Computed values

gallium(III) selenide [I4_1md, tetragonal] was studied in r2SCAN+rVV10, where its ω_max equals 315 cm-1, its highest long-wavelength LO phonon frequency ω_LO equals 315 cm-1, its average phonon wavenumber equals 160 cm-1, its Debye temperature from the mean phonon frequency equals 307 K, its largest gap in the vibrational density of states (VDOS) equals 10 cm-1 and its zero-point energy (ZPE) equals 29.7 meV per atom.
Within r2SCAN+U, cerium oxychloride [P4/nmm, tetragonal] is found to have an ω_max of 539 cm-1, a highest long-wavelength LO phonon frequency ω_LO of 535 cm-1, an average phonon wavenumber of 223 cm-1, a Debye temperature from the mean phonon frequency of 428 K, a largest gap in the vibrational density of states (VDOS) of 43 cm-1 and a zero-point energy (ZPE) of 41.5 meV per atom.
Within r2SCAN+rVV10, NaErCl4 [P2/c, monoclinic] is found to have an ω_max of 315 cm-1, a highest long-wavelength LO phonon frequency ω_LO of 315 cm-1, an average phonon wavenumber of 151 cm-1, a Debye temperature from the mean phonon frequency of 289 K, a largest gap in the vibrational density of states (VDOS) of 16 cm-1 and a zero-point energy (ZPE) of 28.1 meV per atom.
MnAl2SeS3 [P1, triclinic] was studied in r2SCAN, where its ω_max equals 484 cm-1, its highest long-wavelength LO phonon frequency ω_LO equals 484 cm-1, its average phonon wavenumber equals 246 cm-1, its Debye temperature from the mean phonon frequency equals 472 K, its largest gap in the vibrational density of states (VDOS) equals 40 cm-1 and its zero-point energy (ZPE) equals 45.8 meV per atom.
Within r2SCAN+rVV10, YCu2ScTe4 [P2/m, monoclinic] is found to have an ω_max of 237 cm-1, a highest long-wavelength LO phonon frequency ω_LO of 237 cm-1, an average phonon wavenumber of 121 cm-1, a Debye temperature from the mean phonon frequency of 233 K, a largest gap in the vibrational density of states (VDOS) of 0 cm-1 and a zero-point energy (ZPE) of 22.6 meV per atom.
Within r2SCAN, ThNF [R-3m] is found to have an ω_max of 632 cm-1, a highest long-wavelength LO phonon frequency ω_LO of 629 cm-1, an average phonon wavenumber of 282 cm-1, a Debye temperature from the mean phonon frequency of 540 K, a largest gap in the vibrational density of states (VDOS) of 0 cm-1 and a zero-point energy (ZPE) of 52.4 meV per atom.
zinc-blende magnesium selenide [F-43m, cubic] was studied in r2SCAN+rVV10, where its ω_max equals 345 cm-1, its highest long-wavelength LO phonon frequency ω_LO equals 345 cm-1, its average phonon wavenumber equals 193 cm-1, its Debye temperature from the mean phonon frequency equals 371 K, its largest gap in the vibrational density of states (VDOS) equals 96 cm-1 and its zero-point energy (ZPE) equals 35.9 meV per atom.
Within r2SCAN, GaMo4Se8 [F-43m] (remark: has imaginary modes; may be too low, without LO-TO splitting) is found to have an ω_max of 344 cm-1.
Within r2SCAN+U, Mn2Sc2O7 [Fd-3m] is found to have an ω_max of 817 cm-1, an average phonon wavenumber of 401 cm-1, a Debye temperature from the mean phonon frequency of 769 K, a largest gap in the vibrational density of states (VDOS) of 24 cm-1, a zero-point energy (ZPE) of 74.6 meV per atom and a c_V(298 K) of 0.638 J g⁻¹ K⁻¹.
ZnGaPS [R3m, rhombohedral] was studied in r2SCAN, where its ω_max equals 406 cm-1, its highest long-wavelength LO phonon frequency ω_LO equals 403 cm-1, its average phonon wavenumber equals 231 cm-1, its Debye temperature from the mean phonon frequency equals 443 K, its largest gap in the vibrational density of states (VDOS) equals 13 cm-1 and its zero-point energy (ZPE) equals 43.0 meV per atom.
CoIn2TeO8 [Cmmm] was studied in r2SCAN+U (remark: may be too low, without LO-TO splitting), where its ω_max equals 793 cm-1.
Within r2SCAN, NbPd2 [Immm] is found to have an ω_max of 241 cm-1, an average phonon wavenumber of 152 cm-1, a Debye temperature from the mean phonon frequency of 291 K, a largest gap in the vibrational density of states (VDOS) of 0 cm-1, a zero-point energy (ZPE) of 28.2 meV per atom and a c_V(298 K) of 0.233 J g⁻¹ K⁻¹.
SrSi7P10 [P1, triclinic] was studied in r2SCAN, where its ω_max equals 540 cm-1, its highest long-wavelength LO phonon frequency ω_LO equals 537 cm-1, its average phonon wavenumber equals 302 cm-1, its Debye temperature from the mean phonon frequency equals 579 K, its largest gap in the vibrational density of states (VDOS) equals 29 cm-1 and its zero-point energy (ZPE) equals 56.1 meV per atom.
calcium borohydride diammoniate [Pbcn, orthorhombic] was studied in r2SCAN+rVV10, where its ω_max equals 3543 cm-1, its average phonon wavenumber equals 1198 cm-1, its Debye temperature from the mean phonon frequency equals 2299 K, its largest gap in the vibrational density of states (VDOS) equals 952 cm-1, its zero-point energy (ZPE) equals 222.9 meV per atom and its c_V(298 K) equals 1.96 J g⁻¹ K⁻¹.
Within r2SCAN+rVV10, Mg2P2Se6 [R-3, rhombohedral] is found to have an ω_max of 496 cm-1, an average phonon wavenumber of 205 cm-1, a Debye temperature from the mean phonon frequency of 394 K, a largest gap in the vibrational density of states (VDOS) of 91 cm-1, a zero-point energy (ZPE) of 38.2 meV per atom and a c_V(298 K) of 0.385 J g⁻¹ K⁻¹.
Within r2SCAN, Zn2TiF8 [C2/m, monoclinic] is found to have an ω_max of 704 cm-1, a highest long-wavelength LO phonon frequency ω_LO of 704 cm-1, an average phonon wavenumber of 284 cm-1, a Debye temperature from the mean phonon frequency of 545 K, a largest gap in the vibrational density of states (VDOS) of 48 cm-1 and a zero-point energy (ZPE) of 52.8 meV per atom.